Simulation summary

Ti2NbTaSi4 [Pmmm, no. 47], neutral Si_Nb, 32-atom cell by DFT-PBE -> average outward breathing displacement of the defect's nearest neighbours 0.011 Å, greatest distance moved by any host atom 0.305 Å
TiSeS [P-3m1, no. 164], neutral V_Se, 24-atom cell by PBE+D3(BJ) -> average outward breathing displacement of the defect's nearest neighbours 0.089 Å, greatest distance moved by any host atom 0.090 Å
YbTlSSe [R3m, no. 160], neutral S_Se, 28-atom cell by DFT-PBEsol -> average outward breathing displacement of the defect's nearest neighbours -0.063 Å, greatest distance moved by any host atom 0.072 Å
Ge2Si3 [C2/m, no. 12], neutral V_Ge (next to 1 Ge and 3 Si), 30-atom cell by DFT-PBEsol -> average outward breathing displacement of the defect's nearest neighbours -0.367 Å, greatest distance moved by any host atom 0.640 Å
PtCu5 [Cmmm, no. 65], neutral V_Cu (site 2 of 3), 36-atom cell by DFT-r2SCAN -> average outward breathing displacement of the defect's nearest neighbours -0.022 Å, greatest distance moved by any host atom 0.048 Å
Cu2InAlO4 [P-3m1, no. 164], neutral In_Al, 32-atom cell by DFT-PBE -> average outward breathing displacement of the defect's nearest neighbours 0.162 Å, greatest distance moved by any host atom 0.168 Å
ScAgO2 [P6_3/mmc, no. 194], neutral Ag_Sc, 32-atom cell by DFT-PBE -> average outward breathing displacement of the defect's nearest neighbours 0.101 Å, greatest distance moved by any host atom 0.101 Å
Hf3Zr2Se10 [P-3m1, no. 164], neutral V_Zr, 45-atom cell by PBE+D3(BJ) -> average outward breathing displacement of the defect's nearest neighbours -0.137 Å, greatest distance moved by any host atom 0.142 Å
Zr3Ta2C5 [C2/m, no. 12], neutral V_Zr (site 2 of 2), 30-atom cell by DFT-r2SCAN -> average outward breathing displacement of the defect's nearest neighbours 0.081 Å, greatest distance moved by any host atom 0.082 Å
Cd2Zn2S3Se [P3m1, no. 156], neutral V_Cd (site 2 of 2), 32-atom cell by DFT-PBEsol -> average outward breathing displacement of the defect's nearest neighbours -0.158 Å, greatest distance moved by any host atom 0.186 Å
MgPd5P [P4/mmm, no. 123], neutral Mg_Pd (12-fold site), 28-atom cell by DFT-r2SCAN -> average outward breathing displacement of the defect's nearest neighbours 0.014 Å, greatest distance moved by any host atom 0.132 Å
antiperovskite Li3OBr [Pm-3m], neutral O vacancy, 40-atom cell by DFT-PBEsol -> average outward breathing displacement of the defect's nearest neighbours 0.090 Å, greatest distance moved by any host atom 0.090 Å
TaV4Mo [F-43m, no. 216], neutral Vac_Ta, 24-atom cell by DFT-PBEsol -> average outward breathing displacement of the defect's nearest neighbours -0.006 Å, greatest distance moved by any host atom 0.110 Å
FeSi-type OsSi [P2_13, no. 198], neutral Si_Os, 32-atom cell by DFT-PBE -> average outward breathing displacement of the defect's nearest neighbours -0.063 Å, greatest distance moved by any host atom 0.210 Å
Al2AsSb [R3m], neutral Al-on-Sb antisite, 28-atom cell by DFT-PBEsol -> average outward breathing displacement of the defect's nearest neighbours -0.095 Å, greatest distance moved by any host atom 0.194 Å
TiNbCo4 [F-43m], neutral Ti vacancy, 24-atom cell by DFT-PBE -> average outward breathing displacement of the defect's nearest neighbours -0.042 Å, greatest distance moved by any host atom 0.257 Å
MgCdS2 [P3m1, no. 156], neutral Cd_Mg, 36-atom cell by DFT-r2SCAN -> average outward breathing displacement of the defect's nearest neighbours 0.086 Å, greatest distance moved by any host atom 0.095 Å
Hf2S [P6_3/mmc, no. 194], neutral V_Hf, 24-atom cell by DFT-PBEsol -> average outward breathing displacement of the defect's nearest neighbours -0.004 Å, greatest distance moved by any host atom 0.070 Å
AgReO4 [I41/a], neutral O vacancy, 24-atom cell by DFT-r2SCAN -> average outward breathing displacement of the defect's nearest neighbours -0.025 Å, greatest distance moved by any host atom 1.440 Å
K2NaCl3 [P-3m1, no. 164], neutral V_Na, under -1.2% of biaxial strain in the (0001) plane ({111} on the underlying cubic axes), 24-atom cell by DFT-PBE -> average outward breathing displacement of the defect's nearest neighbours 0.150 Å, greatest distance moved by any host atom 0.159 Å
2H-BaCoO3 [P63/mmc], neutral O vacancy, 30-atom cell by DFT-r2SCAN -> average outward breathing displacement of the defect's nearest neighbours 0.107 Å, greatest distance moved by any host atom 0.156 Å
wurtzite InN, neutral V_N, 36-atom cell by DFT-r2SCAN -> average outward breathing displacement of the defect's nearest neighbours -0.046 Å, greatest distance moved by any host atom 0.051 Å
α-Ga2O3 [R-3c], neutral O vacancy, 40-atom cell by DFT (LDA) -> average outward breathing displacement of the defect's nearest neighbours -0.088 Å, greatest distance moved by any host atom 0.297 Å
CdZn5O6 [P3m1, no. 156], neutral V_Zn (site 2 of 5), 36-atom cell by DFT-PBE -> average outward breathing displacement of the defect's nearest neighbours 0.289 Å, greatest distance moved by any host atom 0.297 Å
corundum V2O3 [R-3c, no. 167], neutral Vac_O, 40-atom cell by DFT-PBEsol -> average outward breathing displacement of the defect's nearest neighbours -0.046 Å, greatest distance moved by any host atom 0.067 Å
phoenicochroite (CrPb2O5), neutral V_Pb (3-fold site), 32-atom cell by DFT-PBE -> average outward breathing displacement of the defect's nearest neighbours 0.457 Å, greatest distance moved by any host atom 0.931 Å
Ge2SSe3 [C2], neutral S-on-Se antisite (site 2 of 2), 48-atom cell by DFT-r2SCAN -> average outward breathing displacement of the defect's nearest neighbours -0.042 Å, greatest distance moved by any host atom 0.075 Å
Nb2AsP [Imm2], neutral P-on-As antisite, under +2% of biaxial strain in the (001) plane ({001} on the underlying tetragonal axes), 36-atom cell by DFT-PBE -> average outward breathing displacement of the defect's nearest neighbours -0.047 Å, greatest distance moved by any host atom 0.049 Å
SnSSe [R3m, no. 160], neutral V_Sn (site 2 of 2), 24-atom cell by DFT-PBEsol -> average outward breathing displacement of the defect's nearest neighbours -0.002 Å, greatest distance moved by any host atom 0.162 Å
TiSi2TaC4 [P3m1], neutral Ta vacancy, 32-atom cell by DFT-PBE -> average outward breathing displacement of the defect's nearest neighbours 0.095 Å, greatest distance moved by any host atom 0.163 Å
InAlPSb [Pmm2, no. 25], neutral P_Al, 32-atom cell by DFT-PBE -> average outward breathing displacement of the defect's nearest neighbours 0.010 Å, greatest distance moved by any host atom 0.231 Å
Ba2ZrSnO6 [Fm-3m, no. 225], neutral V_Sn, 40-atom cell by DFT-PBE -> average outward breathing displacement of the defect's nearest neighbours 0.096 Å, greatest distance moved by any host atom 0.124 Å